compound, space group, case, method, remark, result
polar orthorhombic (Pca21) ZrO2 with In on 6.25% of the cation sites and compensating vacancies on 1.56% of the O sites, -, "stress-free, one quasi-random Zr30In2O63 cell", DFT (LDA), not checked against measurements, "bulk modulus K (VRH) 222 GPa; Hill shear modulus, GH 101 GPa"
SiMe3(NHSiMe3) adsorbed on bare W(110), -, "coverage 0.88 per nm², intact", r2SCAN+rVV10, "this method missed its lab check; at best metastable, as a reacted form is lower in r2SCAN+rVV10", "adsorption energy, defined as E(adsorbate/surface) − E(surface) − E(free adsorbate) -1.02 eV"
clean TiN(100) surface, -, "ordered monolayer of the phosphonic acid C10H6F17O3P (R-PO(OH)2 → RPO3H* + ½ H2, R = 1H,1H,2H,2H-perfluorodecyl), 2.8 molecules per nm², 1 per cell", BEEF-vdW on rev-vdW-DF2 geometries, this kind of calculation missed its lab check; such changes were mostly too negative, ΔWF upon coating 1.12 eV
polar o-phase of ZrO₂ (Pca2₁), -, "(101) film at 0% biaxial strain, single domain, axis 1 the long one and 3 along the polarization as counted from fluorite", DFT-r2SCAN, not checked against measurements, e33 -1.49 C m⁻²; e31 -1.94 C m⁻²; e32 -1.91 C m⁻²; e15 -0.31 C m⁻²; e24 0.74 C m⁻²
"aqueous conversion of [BaCl(OH)(H2O)7] (distorted tricapped trigonal prismatic, singlet) to [BaCl(OH)(H2O)3] (trigonal bipyramidal, singlet)", -, balanced by liquid water, PBE0-D3(BJ)/SMD//B3LYP-D4 with no outer waters, not checked against measurements, change in standard Gibbs free energy at 25 °C 5.1 kJ/mol
gas-phase negative-ion formation process TiO + e⁻ → O⁻ + Ti, -, -, PBE0-D3(BJ)//ωB97X-D3(BJ), not checked against measurements; a ground state's spin is unsure, minimum energy thermochemically required for the reaction at 0 K 5.55 eV
bare Co(0001), -, "reaction Ru(EtCp)2 → Ru(EtCp)* + EtCp* (Ru(EtCp)2 = bis(ethylcyclopentadienyl)ruthenium) at a full inhibitor layer of butanal (bound by butanal → C4H7O* + ½ H2; 6.1 per nm²), 1.47 nm² cell", r2SCAN+rVV10, "not checked against measurements; a structure isn't fully relaxed; a surface atom is drawn up, over an unknown barrier; the top may be a constrained point on the way into the layer", "ETS relative to the separated reactants 4.68 eV; inhibitor-induced shift in transition-state energy (inhibited minus uninhibited surface, each at its best site) 5.29 eV"
AlMe3 adsorbed on β-Si3N4(0001) with 6.0 OH and 6.0 NH per nm², -, "coverage 0.67 per nm², intact", RPA@PBEsol//r2SCAN+rVV10, "not checked against measurements; counts from the monomer, though the vapour can be largely dimers; the surface is metastable, as it has a lower form", "adsorption energy, defined as E(adsorbate/surface) − E(surface) − E(free adsorbate) -0.95 eV"
gaseous W(OMe)2, -, name: dimethoxotungsten, ωB97X-D3(BJ), a ground state's spin is unsure, tungsten–oxygen distance (centre to ligand) 1.823 Å; angle O-W-O 180 deg
GeNb3S6, P63/mcm, r2SCAN structure, LAK + Boltzmann transport with a constant mean free path, the same calculation in r2SCAN missed its lab check; so anisotropic that a polycrystal's value can lie far from the mean, nH(295 K) from the magnitude of the mean Hall coefficient 0.509 ×10²² cm⁻³; ratio of Hall mobility to mean free path (in nm) at 295 K 3.48 cm²/Vs
"Mo (110), bare", -, "reaction [C6H12BO2]* + MoCl5 → Cl* + [C6H12BO2]MoCl4* at a full inhibitor layer of pinacolborane (bound by HBpin → BC6H12O2* + ½ H2; 2.6 per nm²), 1.54 nm² cell", optB88-vdW//r2SCAN+rVV10, "not checked against measurements; from a constrained structure, not a true saddle; the adsorbed precursor is ionized, so this holds only at about one per cell", activation barrier from the adsorbed state 3.77 eV
hexagonal Al5 W1, P6₃22, "single Al self-diffusion hop by the vacancy mechanism, 2.74 Å jump with fractional vector 0, -0.33, 0.25, from the 2d Al site to the 6g Al site", LAK + a wind-force scattering model, the same calculation in r2SCAN missed its lab check; the calculated sign isn't robust; its sign is often wrong in transition metals, electron-wind coefficient K = Z*_wind ρ for current along the jump (negative for a push along the electron flow) 0.000 μΩ-cm
"InGaZnO₄ (amorphous, quench rate = 3 K/ps)", -, "O atom (bonded to 2 In and 1 Zn; 3.41 Å from the defect) at an O vacancy (charge 0; the missing O was bonded to 2 Ga and 2 Zn; nearest metals Ga at 1.5 Å, Zn at 1.8 Å, Zn at 1.9 Å, Ga at 2.4 Å and Zn at 3.5 Å)", HSE06 on r2SCAN geometries, such values missed their lab check; a learned potential made the glass, ¹⁷O quadrupolar coupling constant C_Q 5.14 MHz
Si₂H₆* → SiH₃SiH₂* + H* on Rh(111) already carrying 4.0 × 10¹⁴ Cl adatoms/cm², -, 1.01 nm² cell, harmonic transition-state theory on optB88-vdW//rev-vdW-DF2, the same calculation in rev-vdW-DF2 missed its lab check on clean surfaces' barriers; it may split as it lands; the saddle is mainly another motion than the bond's breaking, base-10 logarithm of the forward reaction rate constant in s⁻¹ at 200 °C 11.2; base-10 logarithm of the forward reaction rate constant in s⁻¹ at 300 °C 11.3; base-10 logarithm of the forward reaction rate constant in s⁻¹ at 400 °C 11.3
an isolated pair of neutral In and Sn atoms, -, "lowest electronic state found, head-on collision, by centre-of-mass energy", scalar-relativistic r2SCAN, not checked against measurements, classical turning point at 1 eV 2.106 Å; classical turning point at 3 eV 1.981 Å; classical turning point at 10 eV 1.757 Å; classical turning point at 30 eV 1.511 Å; classical turning point at 100 eV 1.235 Å; classical turning point at 300 eV 0.987 Å
first intermediate in the aqueous oxidation of the Si-Si bond of SiH2(OH)-SiH2OH (a cluster model of silicon) by H2O2, -, "3 further explicit waters, etchant at 1 mol/L, multistep oxidation; at this point: adduct", B3LYP-D4/C-PCM, -, Si–Si(leaving group) distance 2.364 Å
gas-phase dissociative electron attachment e⁻ + Hf(NMe2)2(OiPr) → Hf(NMe2)2 + OiPr⁻, -, -, r2SCAN-D4//ωB97X-D3(BJ), not checked against measurements, minimum energy thermochemically required for the reaction at 0 K 3.57 eV
clean Si(111)-2×2 with adatoms, -, "band of the antisymmetric deformation of GeH3 bonded to Si (2 modes per cell) at the reacting site after the step GeH4(g) → GeH3* + H* (at an adatom and the nearest rest atom (bare Si and bare Si)), 1.5 nm² cell", DFT-PBEsol, the product may have lower forms, intensity-weighted mean harmonic frequency 842 cm⁻¹
Si₂₈B₆P₄O₇₅ model of BPSG with three B and two P for every 14 Si, -, "reaction P=O + HF → P(F)-OH of one molecule with one P=O bond, at one 1.46 Å bond picked for a low transition state and for a low product, with the attacked P bonded to 4 O, and the double bond's O to 1 P", PBE0-D3(BJ) on r2SCAN+rVV10 geometries, the same calculation in r2SCAN+rVV10 missed its lab check on reaction energies; the glass is a bond-switching model, ΔEr with respect to the isolated gas molecule and the empty glass host (exothermic if < 0) -0.46 eV
amorphous SiO₂ with 4.1 OH/nm², -, "reaction [C5H8O2]H* + RuO4 → [C5H8O2]ORuO2(OH)* at a full inhibitor layer of pivalic acid (bound by tBuCOOH + OH* → C5H9O2* + H2O; 2.8 per nm²), 1.45 nm² cell, gas at 10 Pa", transition-state theory on r2SCAN+rVV10, not checked against measurements; one patch of a glass that a learned potential made; the slab has a lower form; with estimated vibrations, "log10 of net reaction events per site per second at 150 °C, disregarding competing reactions -9.5; log10 of net reaction events per site per second at 250 °C, disregarding competing reactions -7.5; log10 of net reaction events per site per second at 350 °C, disregarding competing reactions -6.2"
gas-phase reaction SnI4 + H2O → SnI3(OH) + HI, -, -, PBE0-D3(BJ), not checked against measurements; the saddle lies below the separated products; the barrier from the reactants' complex may be much higher, "enthalpy of activation at 298 K (one step, relative to separated reactants) 84.5 kJ/mol; entropy of the transition state relative to the separated reactants at 298 K and 1 bar, single step -126 J/(mol K)"
gaseous Ta(NtBu)Cl3, -, name: (tert-butylimido)trichlorotantalum, ωB97M-V//ωB97X-D3(BJ), -, energy change of the cation on relaxation from the neutral geometry -0.50 eV; energy of the relaxed anion relative to the anion at the neutral geometry -0.48 eV
gaseous Ga(NH2)2⁻, -, "singlet, anion of: diamidogallium", ωB97X-D3(BJ), -, vibrational zero-point energy 1.313 eV; lowest harmonic wavenumber ν̃_min 196 cm⁻¹; highest harmonic frequency ω_max 3617 cm⁻¹
CH₃CN adsorbate on a Ni/Si-terminated NiSi(010) slab (bulk axes b < a < c), -, -, rev-vdW-DF2, this method missed its lab check, "energy of adsorption (negative = exothermic) -1.73 eV; ΔEf (vs. CH₄(g), NH₃(g), H₂(g)) 1.67 eV"